First-principles data

With AM05, we obtain for ZrNi$_{6}$Si$_{4}$ (P$\bar{6}$m2) (remark: doubtful: the average over energy may be far from the value at the Fermi level itself, and can even change the other way) a density of states within about 0.4 eV of the Fermi level of 0.505 states/eV per atom.

Calculations on Ag substituting for Au (site 2 of 2) in TaAu4 (C2/m) (1 in 24) with DFT-PBEsol yield a density of states within about 0.4 eV of the Fermi level of 0.654 states/eV per atom.

Calculations on Hf$_{2}$S (P$\bar{3}$m1) with r2SCAN+D3(BJ) yield a density of states within about 0.4 eV of the Fermi level of 0.277 states/eV per atom.

With HSEsol, we obtain for a $\mathrm{Au_{Rh}}$ center in V$_{6}$RhGa (Pm$\bar{3}$) (1 in 4) a density of states within about 0.4 eV of the Fermi level of 0.721 states/eV per atom.

Calculations on Ru$_{3}$Ir$_{2}$Cu$_{2}$Al$_{3}$ (P$\bar{1}$) with DFT-PBEsol yield a density of states within about 0.4 eV of the Fermi level of 0.887 states/eV per atom.

Calculations on Ti$_{4}$ZnAl$_{11}$ (P4mm) with optB86b-vdW yield a density of states within about 0.4 eV of the Fermi level of 0.371 states/eV per atom.

With DFT-r2SCAN, we obtain for ZrScCo$_{4}$Al$_{2}$ (P4/mmm) a density of states within about 0.4 eV of the Fermi level of 0.428 states/eV per atom, a spin polarisation near the Fermi level of 18.41 %, a shear modulus (Hill average) of 75.77 GPa, a Young's modulus (Hill average) of 193.4 GPa, a largest spin moment on one atom of 0.881 μB and an energy of mixing from ZrCo2Al and ScCo2Al in the Pm-3m structure of -2.993 meV/atom.

With DFT-PBEsol, we obtain for a neutral $\mathrm{C_{i}}$ center in Zr$_{3}$Ir$_{2}$RhAl$_{3}$ (P31m) (27-atom cell) a density of states within about 0.4 eV of the Fermi level of 0.545 states/eV per atom.

With r2SCAN+SOC, we obtain for Sr substituting for Y in YRuAl11 (C2/m) (1 in 4) a density of states within about 0.4 eV of the Fermi level of 0.376 states/eV per atom.

With r2SCAN+SOC, we obtain for a $\mathrm{Li_{Mg}}$ center in Mg$_{4}$LaY (F$\bar{4}$3m) (1 in 32) a density of states within about 0.4 eV of the Fermi level of 0.922 states/eV per atom.

Calculations on a neutral $\mathrm{V_{Au}}$ center (site 2 of 3) in Au$_{5}$Ag (P4/mmm) (24-atom cell) with DFT (LDA) yield a density of states within about 0.4 eV of the Fermi level of 0.310 states/eV per atom.

With optB86b-vdW, we obtain for Co$_{2}$HfSi$_{2}$ (I4/mmm) a density of states within about 0.4 eV of the Fermi level of 0.557 states/eV per atom.

Calculations on La substituting for Ti in AlB2-type TiB2 (P6/mmm) (1 in 8) with DFT-PBEsol yield a density of states within about 0.4 eV of the Fermi level of 0.176 states/eV per atom.

With DFT (LDA), we obtain for a neutral $\mathrm{Ge_{Sn}}$ center (next to 1 Ge and 3 Sn) in Sn$_{2}$GeSi (P$\bar{3}$m1) (32-atom cell) a density of states within about 0.4 eV of the Fermi level of 0.247 states/eV per atom.

Calculations on Sc10SbAs7Se2 (Pm) with DFT-PBEsol yield a density of states within about 0.4 eV of the Fermi level of 0.275 states/eV per atom and an energy of mixing from Sc5Sb4Se and Sc5As4Se in the I4/m structure of 12.55 meV/atom.

With TM, we obtain for a $\mathrm{Os_{Fe}}$ center in MgHfFe$_{4}$ (F$\bar{4}$3m) (1 in 16) a density of states within about 0.4 eV of the Fermi level of 0.765 states/eV per atom, a spin polarisation near the Fermi level of -3.36 %, a net spin moment of the cell of 23.28 μB and a largest spin moment on one atom of 1.816 μB.

Calculations on Nb substituting for Cr in V7Cr (I4/mmm) (1 in 4) with DFT-HSE06 yield a density of states within about 0.4 eV of the Fermi level of 1.113 states/eV per atom.

With DFT-r2SCAN, we obtain for WRh$_{3}$ (P6$_{3}$/mmc) a density of states within about 0.4 eV of the Fermi level of 0.678 states/eV per atom.

With DFT-HSE06, we obtain for HfNbAg$_{2}$Ge$_{4}$ (Imma) a density of states within about 0.4 eV of the Fermi level of 0.182 states/eV per atom.

With HISS, we obtain for V$_{3}$Mo$_{3}$Sb$_{2}$ (R32) a density of states within about 0.4 eV of the Fermi level of 0.468 states/eV per atom.

Calculations on a $\mathrm{Y_{Sc}}$ center (site 3 of 3) in Sc$_{5}$ZrRu$_{6}$ (C2/m) (1 in 10) with SOGGA yield a density of states within about 0.4 eV of the Fermi level of 0.863 states/eV per atom.

With DFT (LDA), we obtain for Sc4Ir3Ni (I4/mmm) a density of states within about 0.4 eV of the Fermi level of 0.454 states/eV per atom.

Calculations on a neutral V vacancy (next to 2 S and 4 Se) in MoVS3Se (Pmm2) (24-atom cell) with HSE06+D3(BJ) yield a density of states within about 0.4 eV of the Fermi level of 0.382 states/eV per atom.

With v2-sregTM, we obtain for Sc$_{3}$Si$_{5}$ (P1) a density of states within about 0.4 eV of the Fermi level of 0.312 states/eV per atom.